Computed values

compound & symmetry & case & functional & result \\
\hline
paramontroseite vanadium dioxide & - & platinum replacing vanadium, 1 out of 8 & DFT-PBEsol & length of lattice vector a 9.310 Å; unit-cell edge length b 2.852 Å; c lattice constant 4.814 Å; mean dopant-site bond length (CN = 6) 2.000 Å; per-atom volume change ΔV/V$_{0}$ 2.286 % \\
SnTi$_{3}$ & I4/mmm, tetragonal & - & DFT-r2SCAN & length of lattice vector a 4.042 Å; c lattice constant 8.786 Å \\
AlAu$_{2}$Ca & Pnma, orthorhombic & zinc replacing aluminum, 1 out of 8 & DFT-r2SCAN & length of lattice vector a 7.554 Å; unit-cell edge length b 7.119 Å; c lattice constant 6.059 Å; mean dopant-site bond length (CN = 6) 2.673 Å; per-atom volume change ΔV/V$_{0}$ -0.272 % \\
Sn$_{3}$Nb$_{2}$S$_{6}$Se$_{4}$ & P1, triclinic & vanadium replacing tin (next to 4 S and 2 Se), 1 out of 6 & r²SCAN+D3(BJ) & length of lattice vector a 3.619 Å; unit-cell edge length b 5.969 Å; c lattice constant 16.20 Å; mean dopant-site bond length (CN = 6) 2.502 Å; per-atom volume change ΔV/V$_{0}$ -2.759 % \\
GaIn$_{7}$Te$_{2}$Se$_{6}$ & P3m1, trigonal & - & r²SCAN+D3(BJ) & length of lattice vector a 4.066 Å; c lattice constant 34.14 Å \\
Mo$_{5}$CrTa$_{4}$C$_{4}$N$_{6}$ & P3m1, trigonal & short dopant–dopant distance & DFT-r2SCAN & length of lattice vector a 5.819 Å; c lattice constant 14.18 Å; shortest Cr···Cr pair distance d$_{min}$ 2.637 Å \\
SnPb$_{3}$S$_{4}$ & P2$_{1}$/m, monoclinic & lithium replacing lead (site 2 of 3), 1 out of 12 & DFT-r2SCAN & length of lattice vector a 7.213 Å; unit-cell edge length b 4.164 Å; c lattice constant 13.80 Å; mean dopant-site bond length (CN = 6) 2.877 Å; per-atom volume change ΔV/V$_{0}$ -3.698 % \\
Ti4Mo2Ge5 & C2/c & - & DFT-r2SCAN & length of lattice vector a 9.444 Å; unit-cell edge length b 16.82 Å; c lattice constant 5.189 Å \\